Simulation summary

Compound  Space group  Case  Functional  Remark  Result  observed
GeMoO₃  -  2D sheet  GGA-PBE  -  density of states within about 0.2 eV of the Fermi energy 0.613 states/eV per atom  -
titanium orthosilicate  Cmmm  fixed SiGeO₄ cell  HSE  -  theoretical electronic band gap 2.70 eV  -
Ba3SrTaNbO9  P3m1  -  GGA-PBEsol  -  hole conductivity effective mass (directional harmonic mean) 1.671 m0  -
carbon  -  2D sheet, in-plane uniaxial ε = +1%, ⊥ shortest lattice translation  AIREBO (force field)  without LO-TO splitting  ω_max(Γ) 1788 cm-1  -
Cu3Au-type Cu₃Pt  -  -  GGA-PBE  doubtful  Fermi-surface average of vF 5.985 10⁵ m/s  -
ordered Hf₀.₅Zr₀.₅O₂  Pc  +0.75% (100) biaxial strain  GGA-PBE  -  cell parameter a 5.138 Å; cell length b 5.255 Å; lattice parameter c 5.392 Å; density 7.721 g/cc; mean nearest-neighbour (NN) spacing 2.090 Å; shortest O–neighbor distance in the first coordination shell 2.052 Å  -
B₄P₂AsSb  Pmm2  -  MACE-MPA-0 (machine-learned potential)  -  enthalpy of formation -0.03 eV per atom  -
K2NiF4-type dicalcium silicate  I4/mmm  -1% (110) biaxial strain  GGA-PBEsol  -  wavenumber of the lowest-lying optical phonon at the Brillouin zone centre (negative if imaginary) 193.6 cm-1; ε∞ (isotropic average) 3.787; long-wavelength index of refraction (isotropic average) 1.946  unstrained Ca2SiO4 (larnite): refractive index = 1.715 (at 589 nm, single tabulated value)
Pb₄Ga  I4/mmm  -  GGA-PBE  -  K0 39 GPa  -
LiSbCl₂I₂  P3m1  under 3 GPa pressure  PBE+D4  -  density of states within about 0.2 eV of the Fermi energy 0.629 states/eV per atom  -
RuNiAl2  P4/mmm  -  DFT-LDA  -  volume per atom 12.2 Å3/atom  -
ZrPdSi2  Pmn21  -  GGA-PBE  -  density 6.628 g/cc; mean nearest-neighbour (NN) spacing 2.586 Å; cell parameter a 4.021 Å; cell length b 5.940 Å; lattice parameter c 5.325 Å; mean bond length between the Pd site and its 7 nearest neighbours 2.590 Å  -